[LAK on r2SCAN geometries] amorphous form of InGaZnO4, O atom (bonded to 1 In, 1 Ga and 2 Zn; 2.72 Å from the defect) at interstitial H (charge -1; as a hydroxyl; nearest metals Zn at 2.3 Å, Zn at 2.5 Å, Zn at 2.6 Å, In at 2.7 Å and Ga at 3.3 Å) (remark: such values missed their lab check; a learned potential made the glass; it may ionize in a larger cell; metals trap two of the electrons, and in HSE06 such forms are almost never as stable as charge +1): ¹⁷O QCC (C_Q) = 1.86 MHz
[LAK on r2SCAN geometries] amorphous multicomponent oxide with In, Ga and Zn cations in a mole ratio of 2:1:1, O atom (bonded to 1 In, 1 Ga and 1 Zn; 2.94 Å from the defect) at an O vacancy holding one H (charge -1; as H on metal; the missing O was bonded to 2 In and 2 Zn; nearest metals Zn at 1.5 Å, Zn at 2.1 Å, In at 2.5 Å, In at 2.5 Å and In at 2.9 Å) (remark: such values missed their lab check; a learned potential made the glass; it may ionize in a larger cell; metals trap two of the electrons, and in HSE06 such forms are almost never as stable as charge +1; includes a lasting rearrangement of the glass): ¹⁷O QCC (C_Q) = 4.86 MHz
[HSE06 on r2SCAN geometries] amorphous form of In2O3, O atom (bonded to 4 In at 2.11 to 2.23 Å), non-defective cell, melt-quench realization 4 (remark: such values missed their lab check; a learned potential made the glass): ¹⁷O QCC (C_Q) = 2.10 MHz